Simulation summary

Bi12SnO20 (I23) was studied in r²SCAN, where its cell volume per atom equals 16.4 Å^3/atom.
Au5Ni (P4/mmm) was studied in LDA, where its cell volume per atom equals 15.5 Å^3/atom.
Within PET-MAD-S 1.6 (machine-learned potential), Ca₄AuCu (I422) is found to have a c44 of 12.65 GPa, a νH of 0.297, a longitudinal sound speed in the polycrystalline material of 3.691 km/s, a polycrystalline transverse sound velocity of 1.983 km/s and a ΘD (elastic) of 214.9 K.
Na₂LaBiS₄ (P2/m) (+1.5% uniaxial strain along [100]) was studied in GGA-PBEsol, where its min. optical phonon freq. at Γ (imag. as negative) equals 54.60 cm^-1, its ε∞ (isotropic average) equals 6.620 and its long-wavelength refractive index n∞ averaged over polarisation directions equals 2.573.
BaGa2SeSTe2 (Ama2) was studied in GGA-PBEsol, where its formation energy from the elements equals -0.93 eV per atom.
Within MS2, MgYPdCu (F-43m) is found to have a cell volume per atom of 18.4 Å^3/atom.
Within SevenNet-l3i5 (machine-learned potential), Cs₂ZrBr₅I (I4mm) (remark: without LO-TO splitting) is found to have a highest optical phonon frequency at Γ of 206 cm^-1.
Within MACE-MPA-0 (machine-learned potential), Ba₃Ca₃Bi₂SbH₃ (R32) (remark: without LO-TO splitting) is found to have a highest optical phonon frequency at Γ of 731 cm^-1.